Computed values

- gaseous CoCl(NHMe2), name: chloro(dimethylamine)cobalt: ωB97M-V//ωB97X-D3(BJ) (remark: not checked against measurements; the ion is at best metastable) adiabatic electron affinity EA_ad (anion fragments into a weakly bound complex) -0.03 eV
- a-Si₃N₄ slab terminated by NH₂ (4.3 nm⁻²) and NH (4.3 nm⁻²), reaction N-H* + HfCl4 → N-HfCl3* + HCl at a full inhibitor layer of HCOOH (bound by HCOOH + NH2* → CHO2* + NH3; 4.3 per nm²), slab cell with a surface area of 1.16 nm²: optB88-vdW//r²SCAN+rVV10 (remark: not checked against measurements; its edge-sharing tetrahedra may be unusually reactive; one patch of a glass that a learned potential made; the slab has a lower form) ΔE‡ relative to the separated reactants 0.15 eV, barrier height measured from the adsorbed state 1.72 eV, ΔE_TS = E_TS(with inhibitor) − E_TS(without inhibitor), best site on each surface 1.37 eV, overall energy change of reaction from isolated reactants to isolated products 0.09 eV
- amorphous InGaZnO₄ with a low mass density of 5.53 g cm⁻³, O atom (bonded to 1 In, 1 Ga and 1 Zn; 2.67 Å from the defect) at an O vacancy (charge 0; the missing O was bonded to 1 In, 1 Ga and 2 Zn; nearest metals Ga at 1.6 Å, Zn at 1.8 Å, In at 2.2 Å, Zn at 2.6 Å and Ga at 3.5 Å): HSE06 on r²SCAN geometries (remark: such values missed their lab check; a learned potential made the glass; the sign means little, as η is near 1) ¹⁷O NMR quadrupolar coupling parameter C_Q 5.84 MHz
- amorphous In-Ga-Zn oxide (In:Ga:Zn = 4:2:3), O atom (neighbours Zn at 1.95 Å (which has 4 O), Ga at 1.99 Å (5 O), In at 2.10 Å (5 O)), defect-free, quenched sample 2: r²SCAN ΔSCF (remark: not checked against measurements; a learned potential made the glass) O 1s XPS binding energy shift vs. the mean over O atoms in the defect-free film 0.11 eV